We ran rev-vdW-DF2 on the reaction Ti(CH3)2(Cp)* → Ti(CH3)2* + (Cp)* on N/Ti-terminated TiN(100) (remark: the saddle has no imaginary mode on a rigid slab) and found that its Ti-C bond length in the transition state (breaking bond) is 3.06 Å, its net adsorbate charge at the transition state from Bader analysis is -0.24 e and its zero-point energy contribution to the forward activation barrier is -0.12 eV.